Calculated properties

PBE0-D3(BJ)//ωB97X-D3(BJ) run on gas-phase [Ni(tmeda)Cl2] + Cl ⟶ [Ni(CH3N(CH2)CH2CH2N(CH3)CH3)Cl2] + HCl, tmeda: tetramethylethylenediamine (remark: the same calculation in ωB97M-V missed its lab check on activation energies; spin-contaminated; part of the path wasn't followed, so the barrier may be higher; a lower saddle may exist) finished: ΔH‡(298 K) relative to separated reactants on the doublet surface = 42.1 kJ mol⁻¹
r2SCAN ΔSCF on r2SCAN+rVV10 geometries run on hydroxylated cubic bixbyite In2O3(111) (3.4 bridging OH/nm²), O atom (in HO2; bonded to O, and to 2 In of the surface) of the adsorbed product of the step OH* + H2O2 → OOH* + H2O, coverage 0.56 × 10¹⁴ cm⁻² (remark: not checked against measurements; the product may have lower forms; less sure, as electrons probably drifted into a level that the hole pulls down) finished: O 1s core-electron binding energy shift (ΔCEBE) from the O with bonded neighbours H and O in H2O2 vapour = -4.57 eV, final-state (screening) part of the O 1s shift relative to O bonded to H and O in gaseous H2O2 = -3.27 eV
HSE06 (relaxed in HSE06) run on an O vacancy in amorphous In-Si-Zn oxide (In:Si:Zn = 3:1:2) (remark: a learned potential made the glass; probably too shallow; leaves out levels buried in the valence band; some of its traps are shallow in r2SCAN, and may ionise in a larger cell) finished: standard deviation over sites of the occupied Kohn-Sham defect level, charge 0 = 0.33 eV
RPBE + harmonic transition-state theory on rescaled r2SCAN geometries and vibrations run on TiC [Fm-3m, cubic], S_{i} diffusion, lowest-energy state has S occupying a C site with that C displaced, partial pressures of H2S and H2 both 1 bar, assuming dilute solution and no compound (remark: not checked against measurements; the lowest interstitial has a host atom off its site, which may take a high barrier to reach; in the undisturbed crystal it would dissolve less, bind to vacancies much more strongly and perhaps move faster; a lower path may have been missed; reaching this path from the most stable site may cost more) finished: log10 P (permeability in atoms/m/s, T = 100 °C) = -97.7, log10 P (permeability in atoms/m/s, T = 400 °C) = -45.4, log10 P (permeability in atoms/m/s, T = 800 °C) = -21.0